First-principles data

compound, space group, theory, states at Fermi level with spin-orbit coupling [per eV per atom], cohesive energy with spin-orbit coupling [eV/atom]
NbV2W, P4/mmm, r2SCAN, 1.15, 5.81